DFT results

When Ti5Ge (Cmmm) (on the lattice of Ti5Sn) is calculated with DFT-PBEsol, the calculated band gap is 0.00 eV.
When Tl2PdHgBr6 (C2/m) is calculated with PBEsol0, the calculated band gap is 3.11 eV.